Task: estimate the r²SCAN result for a-ZrO2 with a crystalline IrRu overlayer, interfacial oxygen 4.5 nm⁻² (remark: a learned potential made the glass; this method failed its lab check).
Answer: effective metal work function 5.258 eV

Q: What does r2SCAN+rVV10 with HSE06 band edges give for P-4m2 InGaSb2(100) [zincblende (110)] with a Pm-3m SrTiO3(110) overlayer?
A: The valence band offset ΔE_v (positive if lower in InGaSb2) is -3.04 eV and the conduction band offset ΔE_c (positive if lower in InGaSb2) is 0.18 eV.

Q: What does r2SCAN+rVV10 give for I4/mcm Ta5Si3(211) on R-3m YOF(0001)?
A: The shortest distance across the interface is 2.05 angstrom and the potential step due to the interface dipole is 1.27 eV.

Task: estimate the r2SCAN+rVV10 with HSE06 band edges result for I41/amd NbBO4(100) with a P42/nmc ZrO2(101) overlayer.
Answer: valence band offset ΔE_v (positive if lower in NbBO4) -0.43 eV and conduction band offset ΔE_c (positive if lower in NbBO4) 0.96 eV

Task: estimate the r2SCAN+rVV10 with HSE06 band edges result for R-3c IrF3(10-11) with an I4/mmm Sr4As2O(001) overlayer.
Answer: valence band offset ΔE_v (positive if lower in IrF3) 1.84 eV and conduction band offset ΔE_c (positive if lower in IrF3) 0.36 eV

Task: estimate the r2SCAN+rVV10 result for a film of Fd-3m PrPt2(100) on Pnma Sb2Se3(100).
Answer: shortest distance across the interface 2.50 angstrom and potential step due to the interface dipole -1.83 eV

Q: What does r2SCAN+rVV10 give for P63mc CdS(10-10) on Pnma SrGd2O4(100)?
A: The ideal work of separation (W_sep) is 0.55 J/m², the shortest distance across the interface is 2.13 angstrom and the potential step due to the interface dipole is 1.47 eV.

Task: estimate the r2SCAN+rVV10 with HSE06 band edges result for P-3m1 Sc2C(0001) on R-3c Ga2O3(0001) (remark: this method failed a lab check: a barrier's change between two metals on one substrate).
Answer: n-type SBH -0.71 eV and p-type SBH 5.34 eV

Q: What does r2SCAN with hybrid band edges give for the a-Ga0.7Zr0.3O1.65/Ge interface (remark: a learned potential made the glass; this method failed its lab check)?
A: The conduction band offset ΔE_c (positive if lower in Ge) is 1.096 eV and the valence band offset ΔE_v (positive if lower in Ga0.7Zr0.3O1.65) is 3.588 eV.

Task: estimate the r2SCAN with HSE06 band edges result for a Ta2Co/6H-SiC(0001) Schottky contact (remark: this method failed its lab check).
Answer: n-type SBH 0.45 eV and p-type SBH 2.46 eV

Task: estimate the r2SCAN+rVV10 result for MoSTe on MoSeS.
Answer: interlayer adhesion energy 18.11 meV/Å^2, interlayer distance d 3.627 angstrom and interface dipole barrier -0.179 eV

Q: What does r2SCAN+rVV10 with HSE06 band edges give for Pca21 HfO2(100) on I4/mmm SrO2(001)?
A: The valence band offset ΔE_v (positive if lower in SrO2) is -1.52 eV and the conduction band offset ΔE_c (positive if lower in SrO2) is -0.18 eV.